Calculated properties

(2×1)-reconstructed Si(100) surface with each dimer atom capped by one F, surface Si atom (bonded to F and 3 Si, and to N of the adsorbate; 1.1 Å below the adsorbate-free surface's top heavy atom) beside intact adsorbed Sn(NMe2)4, coverage 0.85 × 10¹⁴ cm⁻²; PBEsol ΔSCF on r2SCAN+rVV10 geometries (remark: its lab check passed, but had no case like this; at best metastable, as a reacted form is lower); BE(Si 2p3/2) relative to E_vac of the surface prior to adsorption (single-line experimental calibration): 106.82 eV; XPS chemical shift of Si 2p3/2 from the substrate component: 1.19 eV